First-principles data

| Compound | Space group | System | Theory | Remark | Result |
|---|---|---|---|---|---|
| SrBiO3 | C2/c | Cl on O's site, site 8f at 0.08 0.23 0.06, in equilibrium with the phases into which the crystal would decompose | r2SCAN with HSE06 band edges | further charges may be stable | defect formation energy ΔHD,q (q = +1, EF = EV) 1.60 eV; defect formation energy ΔHD,q (q = -1, EF = EV) 3.80 eV |
| BiCoSe | P213 | Br on Se's site, in the growth that favours it most | r2SCAN with HSE06 band edges | - | defect formation energy ΔHD,q (q = +1, EF = EV) 0.64 eV; defect formation energy ΔHD,q (q = 0, EF = EV) 1.43 eV |
| Ba₂Se₂Te | #139 | Se vacancy, in the growth regime where the defect forms most readily | r2SCAN+rVV10 with HSE06 band edges | further charges may be stable | defect formation energy ΔHD,q (q = +2, EF = EV) 0.83 eV; defect formation energy ΔHD,q (q = +1, EF = EV) 1.03 eV; defect formation energy ΔHD,q (q = 0, EF = EV) 1.15 eV |
| Bi₆HfO₁₆P₂ | #5 | interstitial H atom, in the growth regime where the defect forms most readily | r2SCAN with HSE06 band edges | - | defect formation energy ΔHD,q (q = +1, EF = EV) -1.63 eV; defect formation energy ΔHD,q (q = -1, EF = EV) 5.29 eV |
| Li3Zn2SbO6 | C2/m | Zn on Li's site, site 4g at 0 0.33 0, in the growth that favours it most | r2SCAN with HSE06 band edges | further charges may be stable | defect formation energy ΔHD,q (q = +1, EF = EV) -2.29 eV; defect formation energy ΔHD,q (q = -1, EF = EV) 6.35 eV |
| nordenskiöldine (B₂CaO₆Sn) | - | B vacancy, in the growth regime where the defect forms most readily | r2SCAN with HSE06 band edges | further charges may be stable | defect formation energy ΔHD,q (q = +3, EF = EV) 1.18 eV; defect formation energy ΔHD,q (q = +2, EF = EV) 1.21 eV; defect formation energy ΔHD,q (q = +1, EF = EV) 2.21 eV; defect formation energy ΔHD,q (q = 0, EF = EV) 4.90 eV; defect formation energy ΔHD,q (q = -1, EF = EV) 7.54 eV; defect formation energy ΔHD,q (q = -2, EF = EV) 10.92 eV |
| PtTeSe4 | C2/m | interstitial Se, in the growth that favours it most | r2SCAN+rVV10 with HSE06 band edges | further charges may be stable | defect formation energy ΔHD,q (q = 0, EF = EV) 1.16 eV; defect formation energy ΔHD,q (q = -2, EF = EV) 1.37 eV |
| Bi₃O₇Sb | #2 | Sb-on-Bi antisite, 2i, frac. coords. 0.26 0.5 0.88, growth conditions minimizing the defect's E_form | r2SCAN with HSE06 band edges | further charges may be stable | defect formation energy ΔHD,q (q = +2, EF = EV) -2.17 eV; defect formation energy ΔHD,q (q = +1, EF = EV) -0.68 eV; defect formation energy ΔHD,q (q = 0, EF = EV) 0.19 eV |